Calculated properties

## ordered Ge₀.₅Si₀.₅O₂ (Cmmm), (100) surface plane
r²SCAN results
specific surface energy: 1.3 J m⁻²

## Zr₂Co₃Ge₄ (Cmce), (010) surface plane
r²SCAN results
specific surface energy: 1.7 J m⁻²

## GeSb₃Se₆ (R3), (011̄2) surface plane
r²SCAN results
specific surface energy: 0.1 J m⁻²

## Tl₃ZnCl₅ (I4/mcm), (100) surface plane
r²SCAN results
specific surface energy: 0.2 J m⁻²

## Li₂In₂GeSe₆ (Cc), (110) surface plane
r²SCAN results
remark: perhaps lowered by a distortion
specific surface energy: 0.3 J m⁻²

## La₂SbH₃ (P3̄m1), (0001) surface plane
r²SCAN results
specific surface energy: 0.7 J m⁻²

## BiSc3(BO3)4 (R32), (11-23) surface
r²SCAN results
specific surface energy: 1.1 J m⁻²

## SrBe₃O₄ (P6̄2c), (0001) surface plane
r²SCAN results
specific surface energy: 1.0 J m⁻²

## Ba₂MgF₆ (I4/mmm), (100) surface plane
r²SCAN results
specific surface energy: 0.6 J m⁻²

## ordered Mg₀.₂Zn₀.₈S (P3m1), (112̄0) surface plane
r²SCAN results
specific surface energy: 0.5 J m⁻²

## Zr₄N (Cmce), (041) surface plane
r²SCAN results
specific surface energy: 1.9 J m⁻²

## ZnIn₂PbP₄ (I4̄2m), (116) surface plane
r²SCAN results
remark: may be polar
specific surface energy: 0.8 J m⁻²